DFT results

Q: What does LAK on r2SCAN geometries give for a Ga atom (bonded to 4 O; 3.58 Å from the defect) at interstitial H (charge -1; as H on metal; nearest metals Zn at 1.6 Å, Zn at 1.7 Å, Ga at 2.7 Å, Zn at 3.0 Å and Ga at 3.5 Å) in amorphous Ga-Zn oxide (Ga:Zn = 1:2) (remark: such values missed their lab check; a learned potential made the glass; usually not the lowest form at this charge; includes a lasting rearrangement of the glass)?
A: The C_Q(⁷¹Ga) is -4.1 MHz.